* rhombohedral Ni2CoRu [No. 166]: optB86b-vdW (remark: doubtful: it includes the strain energy of another functional's geometry) heat of formation 0.1 eV atom⁻¹
* Ba2VS4 [P21/m], neutral S vacancy (site 1 of 3), 28-atom cell, from the pure elements: DFT (PBEsol) formation energy E_f 3.5 eV
* Ba4Mg4Bi2SbAsH4 [Pm]: DFT (PBEsol) transverse sound velocity v_t of the polycrystalline aggregate 2.065 km s⁻¹, elastic Debye temperature θ_D 234.9 K, m_h* (harmonic average over directions) 0.320 m_e
* orthorhombic Pb3S2Se (010) [No. 71], 12.0 Å slab: DFT (r2SCAN) ionisation energy 4.6 eV
* tetragonal IrFe5 [No. 123]: DFT (PBEsol) D(E) averaged from about 0.2 eV below to about 0.2 eV above E_F 1.062 states/eV per atom, spin polarization near the Fermi level 12.38 %, largest local magnetic moment (spin contribution) 2.285 μB
* Ru2RhCo3 [P3m1]: DFT (r2SCAN) D(E) averaged from about 0.2 eV below to about 0.2 eV above E_F 0.932 states/eV per atom, spin polarization near the Fermi level -22.43 %, Voigt–Reuss–Hill shear modulus 113.0 GPa, E_Hill 295.2 GPa, C11 418.7 GPa, C12 180.4 GPa
* Ca5Ir3O12 [P-62m, no. 189], Bi replacing Ir, 1 in 6: DFT (PBEsol) D(E) averaged from about 0.4 eV below to about 0.4 eV above E_F 0.483 states/eV per atom
* CaPuO4 [R-3m], neutral O vacancy (10-fold site), 24-atom cell: DFT (r2SCAN) total magnetization of the cell 10 μB, largest local magnetic moment (spin contribution) 3.292 μB